Nb (110) deposited on MgF2 (100) / r2SCAN+rVV10 / separation between the metal and substrate slabs 2.05 angstrom
NdOBr (001) on top of GaAs (100) / r2SCAN+rVV10 with HSE06 band edges (remark: 4f levels left out) / E_v(film) - E_v(substrate) -3.15 eV / E_c(film) - E_c(substrate) 1.04 eV
hcp Zn, spin-restricted / r2SCAN meta-GGA / D_calc 7.57 g/cm^3 / cohesive energy E_c 1.47 eV atom⁻¹ / density of states at the Fermi level 0.183 per eV per atom [observed: Zn (P63/mmc): density = 7.133 g/cm³ (at STP), cohesive energy = 131 kJ/mol (heat of atomization)]
Al/BAs (110) Schottky junction / r2SCAN with HSE06 band edges (remark: this method failed a lab check: a barrier's change between two contacts on one III–V crystal; this method failed a lab check: a barrier's change between two nitrides or other such compounds on Si or Ge) / n-type Schottky barrier 1.57 eV / p-type Schottky barrier 0.196 eV
RbNdSe2 (10-11) on top of Si (111), lattice match 3 / r2SCAN+rVV10 with HSE06 band edges (remark: 4f levels left out) / E_v(film) - E_v(substrate) -1.63 eV / E_c(film) - E_c(substrate) -0.235 eV
IrAs3 (100) on top of BaZrO3 (100) / r2SCAN+rVV10 with HSE06 band edges / E_v(film) - E_v(substrate) 2.47 eV / E_c(film) - E_c(substrate) -1.48 eV
Cmc21 BaZnF4(010) on Pn-3m Cu2O(110) / r2SCAN+rVV10 with HSE06 band edges / E_v(film) - E_v(substrate) -4.38 eV / E_c(film) - E_c(substrate) 0.835 eV
TiN (100)/Ca2Ge (100) / r2SCAN+rVV10 / shortest distance across the interface 2.45 angstrom / interface dipole potential step ΔV 0.375 eV